DFT results

Calculations on an O atom (bonded to 2 In and 2 Ga; 3.82 Å from the defect) at an O vacancy holding one H (charge -1; as H on metal; the missing O was bonded to 3 In and 1 Ga; nearest metals Ga at 1.8 Å, In at 2.2 Å, In at 2.4 Å, In at 2.7 Å and Ga at 2.8 Å) in amorphous In-Ga oxide (In:Ga = 1:2) with r²SCAN (remark: such values missed their lab check; a learned potential made the glass; metals trap two of the electrons, and in HSE06 such forms are almost never as stable as charge +1; includes a lasting rearrangement of the glass) yield a quadrupole coupling C_Q of ¹⁷O of -3.11 MHz and a field-gradient asymmetry η of 0.59.